DFT results

[optB88-vdW//rev-vdW-DF2] CHNH2* → NH2* + CH* on Rh(111) (remark: the same calculation in rev-vdW-DF2 missed its lab check): transition-state energy relative to the adsorbed reactant = 1.02 eV
[r2SCAN+rVV10//rev-vdW-DF2] CH3NH2* → CH3* + NH2* on Mo(321) (remark: the same calculation in rev-vdW-DF2 missed its lab check): transition-state energy relative to the adsorbed reactant = 1.17 eV, saddle-point energy with respect to the gaseous reactant = -0.32 eV
[RPBE//rev-vdW-DF2] CH4(ads) → CH3(ads) + H(ads) on Ru(0001) at an I precoverage of 5.9 nm⁻², lateral cell area: 1.02 nm² (remark: the reactant is unbound in this method, so this means little): transition-state energy relative to the adsorbed reactant = 1.21 eV
[r2SCAN+rVV10//rev-vdW-DF2] reaction NiCp2* → Ni(Cp)* + (Cp)* on Ni/Si-terminated NiSi(111) precovered with 2.6 Si per nm², lateral cell area: 1.54 nm² (remark: the same calculation in rev-vdW-DF2 missed its lab check on clean surfaces' barriers; the path may rise further; only an estimate, as no saddle converged): transition-state energy relative to the adsorbed reactant = 1.38 eV, saddle-point energy with respect to the gaseous reactant = -0.12 eV
[RPBE//rev-vdW-DF2] reaction Cu(CF3C(O)CC(CF3)O)(hfac)* → Cu(hfac)* + CF3C(O)CC(CF3)O* on Al-terminated θ-CuAl2(001), hfac: hexafluoroacetylacetonate (remark: the saddle has no imaginary mode on a rigid slab; the surface itself rearranges; further bonds break past the saddle): transition-state energy relative to the adsorbed reactant = 0.33 eV
[rev-vdW-DF2] splitting of surface-bound NH into adsorbed hydrogen and nitrogen atoms on Si-terminated tetragonal WSi2(112) (remark: this method missed its lab check; the surface itself rearranges): transition-state energy relative to the adsorbed reactant = 1.28 eV
[RPBE//rev-vdW-DF2] *CH3CH2CH2 → *CH3CH2CH + *H on Mo3Si(110) (Si-terminated): transition-state energy relative to the adsorbed reactant = 0.96 eV
[optB88-vdW//rev-vdW-DF2] dissociation of adsorbed CH3C(O)CH2O into adsorbed CH3C(CH2)O and O on Cu(111) (remark: the same calculation in rev-vdW-DF2 missed its lab check): transition-state energy relative to the adsorbed reactant = 0.95 eV
[r2SCAN+rVV10//rev-vdW-DF2] C5H5* → cyclo[CCHCHCHCH]* + H* on Co/Si-terminated CoSi2(110) (remark: the same calculation in rev-vdW-DF2 missed its lab check): transition-state energy relative to the adsorbed reactant = 1.17 eV
[optB88-vdW//rev-vdW-DF2] the reaction Ti(CH3)* → Ti(CH2)* + H* on Al-terminated Al3Ti(110) (remark: the same calculation in rev-vdW-DF2 missed its lab check; the barrier may be too low, as DFT didn't follow the whole path): transition-state energy relative to the adsorbed reactant = 0.79 eV
[optB88-vdW//rev-vdW-DF2] H-elimination step cyclo[CCCH2CH2CCHCH2CH2]* → cyclo[CCCH2CH2CCCH2CH2]* + H* on an Ir(211) slab (remark: the same calculation in rev-vdW-DF2 missed its lab check; a much lower path may exist): transition-state energy relative to the adsorbed reactant = 1.48 eV
[RPBE//rev-vdW-DF2] reaction C2H4* → 2 CH2* on Al-terminated γ-TiAl(110) (remark: the reactant is unbound in this method, so this means little): transition-state energy relative to the adsorbed reactant = 0.88 eV
[optB88-vdW//rev-vdW-DF2] the reaction cyclo[CCHCHCHCHCH]* → CHCHCHCHCHC* on Si-terminated tetragonal MoSi2(112) (remark: the same calculation in rev-vdW-DF2 missed its lab check; the surface itself rearranges; a much lower path may exist): transition-state energy relative to the adsorbed reactant = 2.38 eV
[r2SCAN+rVV10//rev-vdW-DF2] the reaction CH3NH2* → CH3* + NH2* on Co/Si-terminated CoSi(100) (remark: the same calculation in rev-vdW-DF2 missed its lab check; only an estimate, as no saddle converged; the slab's lower magnetic state isn't used): transition-state energy relative to the adsorbed reactant = 1.83 eV, saddle-point energy with respect to the gaseous reactant = 0.22 eV
[optB88-vdW//rev-vdW-DF2] reaction Ti(N(CH3)2)(NH)* → Ti(HN(CH3)2)N* on N/Ti-terminated TiN(100) (remark: the same calculation in rev-vdW-DF2 missed its lab check): transition-state energy relative to the adsorbed reactant = 2.14 eV
[RPBE//rev-vdW-DF2] reaction Mo(N(CH3)2)4* → Mo(CH3NCH2)(N(CH3)2)3* + H* on Mo/N-terminated β-Mo2N(001): transition-state energy relative to the adsorbed reactant = 0.73 eV, saddle-point energy with respect to the gaseous reactant = 0.26 eV